First-principles data

Formula	System	Method	Remark	Result
bare copper(111)	reaction HfCl4 → HfCl3* + Cl* at a full inhibitor layer of pyrrole (bound by pyrrole → C4H4N* + ½ H2; 4.0 per nm²), less one molecule per cell,, 1.48 nm² supercell	r2SCAN+rVV10	not checked against measurements; the inhibitors move aside, over an unknown barrier	reaction energy (from the separated reactants to the adsorbed products) -1.79 eV
elementary step Ru(cyclo[C(CHCH3)CHCHCHCHCH])(CHD)* → Ru(CHD)* + cyclo[C(CHCH3)CHCHCHCHCH]* over Ru(0001)	chd: 1,3-cyclohexadiene	rev-vdW-DF2	this method puts whole depositions too far uphill	reaction energy (each species adsorbed separately) -0.40 eV
acac(ads) + HCOOH(ads) → Hacac(ads) + HCOO(ads) on Rh(111)	Hacac: acetylacetone (enol), acac: acetylacetonate	r2SCAN+rVV10//rev-vdW-DF2	not checked against measurements; the slab's lower magnetic state isn't used	reaction energy (each species adsorbed separately) -0.61 eV
the reaction CH2CHO* + O* → CHCHO* + OH* on Mo(321)	-	RPBE//rev-vdW-DF2	not checked against measurements	reaction energy (each species adsorbed separately) 0.20 eV
bare tungsten(110)	reaction HfCp(NMe2)3 → C11H22HfN3* + H* (by C-H scission; HfCp(NMe2)3 = (cyclopentadienyl)tris(dimethylamido)hafnium) at a full inhibitor layer of 3-hexyne (bound by hexyne → C6H9* + ½ H2; 3.4 per nm²), 1.48 nm² supercell	rev-vdW-DF2//r2SCAN+rVV10	not checked against measurements; a product has no bond to the surface, and might desorb	reaction energy (from the separated reactants to the adsorbed products) 0.47 eV
a-SiO2 with an OH site density of 4.1 sites/nm²	reaction O-H* + Ru(EtCp)(dmpd) → O-Ru(EtCp)* + Hdmpd (Ru(EtCp)(dmpd) = (2,4-dimethylpentadienyl)(ethylcyclopentadienyl)ruthenium), 1.45 nm² supercell	optB88-vdW//r2SCAN+rVV10	not checked against measurements; one patch of a glass that a learned potential made; the slab has a lower form	reaction energy (from the separated reactants to the adsorbed products) -1.33 eV; reaction energy (from the separated reactants to the separated products) 0.59 eV; reaction energy (from the separated reactants to the separated products, with the surface annealed) 0.48 eV; desorption energy of the gaseous product 1.92 eV
the reaction cyclo[CCHCHCHCHCH]* → cyclo[CCCHCHCHCH]* + H* on Si-terminated TiSi(210) (axes b < c < a)	-	RPBE//rev-vdW-DF2	not checked against measurements	reaction energy (each species adsorbed separately) 0.45 eV
non-crystalline SiBCN with 8 atom % H (represented by Si28B24N54C8H10)	reaction Si-N + NH3 → Si-NH2 + H-N of one molecule with one Si-N bond, for a single typical 1.74 Å bond, target Si 4-fold coordinated by N, leaving N attached to 1 B and 2 Si at 116° and 121° to the bond	PBE0-D3(BJ) on r2SCAN+rVV10 geometries	the same calculation in r2SCAN+rVV10 missed its lab check on reaction energies; the glass is a bond-switching model; other bonds change too; this glass's gap and easiest reactions may be those of defects; the attacked bond doesn't fully break	reaction energy (from the free gas and the empty glass, negative if favourable) 1.41 eV
clean (2×1)-reconstructed Si0.5Ge0.5(001) under −2.0% epitaxial strain, matched to Si	reaction As (adatom) + Si (top layer) → As (top layer) + Si (adatom) (an adatom's exchange into the top layer), 2.36 nm² surface cell	HSE06-D3(BJ)//r2SCAN+rVV10	not checked against measurements; one random arrangement of the alloy	reaction energy 0.31 eV; reaction energy (to the product, at the best site found) -0.03 eV
otherwise H-saturated Si(001)(2×1)	reaction Si2H5* + H* → SiH2* + SiH4(g) (elimination from an adsorbed fragment; the group's SiH3 leaves with the other site's H, and its Si atom bonds to that site) at the two atoms of one dimer (Si-Si2H5 and Si-H), 2.36 nm² surface cell	rev-vdW-DF2//r2SCAN+rVV10	not checked against measurements	reaction energy (to the separated products) 1.31 eV; reaction energy (to the adsorbed products, before desorption) 1.07 eV; desorption energy of the gaseous product 0.24 eV
a-Al2O3 with an OH site density of 7.2 sites/nm²	reaction tBuCOOH → O2CtBu* + H* (by O-H scission; tBuCOOH = pivalic acid), 1.11 nm² supercell	ωB97M-V//r2SCAN+rVV10	not checked against measurements; one patch of a glass that a learned potential made; the slab has a lower form	reaction energy (from the separated reactants to the adsorbed products, with the surface annealed) -1.68 eV
dissociation of adsorbed SiCl3N(CH3)2 into SiCl2N(CH3)2* and Cl* on Si-terminated t-MoSi2(112) (tetragonal)	-	RPBE//rev-vdW-DF2	not checked against measurements	reaction energy (each species adsorbed separately) -1.25 eV
the reaction TiI4* + AlI2* → AlI3* + TiI3* on Al-terminated Al3Ti(110)	-	optB88-vdW//rev-vdW-DF2	this method puts whole depositions too far uphill	reaction energy (each species adsorbed separately) -0.04 eV
amorphous Si3N4 with 4.3 NH2 and 4.3 NH per nm²	reaction N-H* + MoO2Cl2 → N-MoO2Cl* + HCl at a full inhibitor layer of butyltrihydroxysilane (bound by Si(nBu)(OH)3 + NH2* → SiC4H11O3* + NH3; 3.4 per nm²), 1.16 nm² cell	r2SCAN+rVV10	not checked against measurements; its edge-sharing tetrahedra may be unusually reactive; one patch of a glass that a learned potential made; other bonds change too; the separated products may be too high; the slab has a lower form	reaction energy (from the separated reactants to the separated products) 1.50 eV
Al(C2H5)3F(ads) → Al(C2H5)2F(ads) + C2H5(ads) on mixed-terminated (Al/Ir) IrAl(110)	-	rev-vdW-DF2	this method puts whole depositions too far uphill; a bond is so stretched that an adsorbate may be little more than its pieces	reaction energy (each species adsorbed separately) -0.79 eV
decomposition of surface-bound CHCHCHCHCHO to surface-bound CCHCHCHCHO and hydrogen adatom on Ni(111)	-	RPBE//rev-vdW-DF2	not checked against measurements	reaction energy (each species adsorbed separately) 0.02 eV